Within r2SCAN+U, Mn₂GeO₅ [C2/c, No. 15] is found to have a shear elastic modulus of 60 GPa and a modulus of elasticity in tension of 159 GPa.
Co3PdCu4Be2 [P4/mmm] (double counting: fixed, bands: pbesol, kelvin: 600) was studied in PBEsol+DMFT at 600 K with a fixed double counting, paramagnetic, where its band gap of the paramagnetic state from DMFT equals 0.0 eV, its DMFT mass enhancement 1/Z equals 1.90, its electronic specific heat coefficient γ per formula unit from dynamical mean-field theory equals 43.2 mJ/(mol K²), its largest long-lived local moment of the paramagnet along a single axis from dynamical mean-field theory equals 0.70 μ_B and its largest instantaneous local magnetic moment along one axis from DMFT equals 1.52 μ_B.
PdSnF6 [R-3] was studied in r2SCAN meta-GGA, where its D_calc equals 4.99 g/cc, its formation energy ΔE_cp relative to the most competing phases equals -58 meV/atom and its cohesive energy E_c equals 3.77 eV per atom.
Within PBEsol+DMFT at 600 K with a fixed double counting, paramagnetic, ZnVN₂ [Pna2₁, No. 33] (double counting: fixed, bands: pbesol, kelvin: 600) is found to have a band gap of the paramagnetic state from DMFT of 0.0 eV, a DMFT mass enhancement 1/Z of 1.90, an electronic specific heat coefficient γ per formula unit from dynamical mean-field theory of 25.2 mJ/(mol K²), a largest long-lived local moment of the paramagnet along a single axis from dynamical mean-field theory of 0.70 μ_B and a largest instantaneous local magnetic moment along one axis from DMFT of 1.74 μ_B.